First-principles data

low-density a-InGaZnO₄ (ρ = 4.75 g/cm³), In atom (neighbours O at 2.01, 2.06, 2.07 and 2.10 Å; nearest metal Zn at 3.25 Å; 4.76 Å from the defect) at an O vacancy (charge +1; the missing O was bonded to 2 In and 1 Ga; nearest metals Ga at 1.7 Å, In at 2.3 Å, In at 2.3 Å, Ga at 3.3 Å and Zn at 3.3 Å)
functional: LAK on r²SCAN geometries
remark: a learned potential made the glass; this form is never the stable one in HSE06
integrated s spin density within the atom's PAW sphere: 0.006 electrons
p-projected spin density integrated over the atomic PAW sphere: 0.003 electrons
spin-up minus spin-down d occupation in the atom's PAW sphere: 0.001 electrons